compound  symmetry  system  method  bulk modulus [GPa]  experimental value
tetragonal SnZrBa₂O₆  P4/mmm  -  PBE  142  -
rock-salt TiN  Fm-3m  -  GFN1-xTB (tight binding)  236  bulk modulus = 318 GPa (rock-salt)
trigonal NbPbAsO₆  P312  -  MACE-MPA-0 (machine-learned potential)  94  -
trigonal Cd₆S₅Se  P3m1  -  PBEsol  60  -
rhombohedral magnesium hafnate  R32  -  MACE-MPA-0+D3(BJ) (machine-learned potential)  157  -
rhombohedral HgPb₃Te₄  R3̄m  -  GFN1-xTB (tight binding)  88  -
orthorhombic MoW  Cmme  -  EAM (force field)  290  -
YIn2N3  P-3m1  -  r2SCAN  177  -
tetragonal Pb₄HgRh  I422  -  PET-OMAD-S (machine-learned potential)  67  -
cubic platinum silicide  Pm3̄m  same cell size and shape as CoSi  PBE  685  -
rhombohedral Pb₃Ge₂Se₅  R3̄m  -  PET-OMat-S (machine-learned potential)  48  -
BC8 silicon  -  -  SCC-DFTB (tight binding)  101  bulk modulus = 117 GPa (Si-III (bc8), pressure derivative fixed at 5, compression)
trigonal Sn₃Se₂Te  P3̄m1  -  PBE  46  -
orthorhombic GaSc₃N₄  Pmmm  -  PET-MAD-S 1.6 (machine-learned potential)  207  -
rhombohedral PbSi₅N₈  R3̄m  -  GFN1-xTB (tight binding)  210  -
cubic Ge₃C₅  P4̄3m  -  r2SCAN  222  -
Sn2GeSi7  R3m  -  GFN1-xTB (tight binding)  71  -
orthorhombic Al₃As₂Sb  Imm2  -  PBEsol  65  -
Pd  Fm-3m  -  PBE  170  bulk modulus = 180 GPa (fcc)
rhombohedral Co₃IrSi₄  R3  -  GFN1-xTB (tight binding)  172  -
cubic Al₄AsSb₃  P4̄3m  -  PBE  52  -
trigonal NiFeMn  P3m1  -  MEAM (force field)  164  -
tetragonal Ni₆PdCo  P4/mmm  -  EAM (force field)  171  -
trigonal PtIrCs₄F₁₂  P3̄m1  -  PBE  16  -